Calculated properties

| Compound | Space group | System | Method | Result |
|---|---|---|---|---|
| Mg2Cd2AsSe2I | P1 | - | DFT (r2SCAN) | hole eff. mass (directional harmonic avg.) 0.519 m_e; formation energy referenced to the I-4 phases of Cd4AsSe2I and Mg4AsSe2I -7.507 meV atom⁻¹ |
| SiBiTe3 | P-31m | atomically thin sheet, 1L | rVV10 | hole eff. mass (directional harmonic avg.) 0.799 m_e |